{"compound": "V-In compound V₂In", "space_group": "I4/mmm", "system": "(110) surface, 6.7 Å thin film", "method": "optB88-vdW", "electronic density of states near the Fermi level (within about 0.2 eV) [states/eV per atom]": 1.293}
{"compound": "TbRu₂P₂ (terbium ruthenium phosphide)", "space_group": "I4/mmm", "method": "GGA-PBEsol", "unit cell dimension a [Å]": 4.005, "c-axis lattice parameter [Å]": 9.487, "crystallographic density D_x [g cm⁻³]": 9.231, "mean nearest-neighbor separation [Å]": 2.478, "shortest interatomic distance [Å]": 2.331}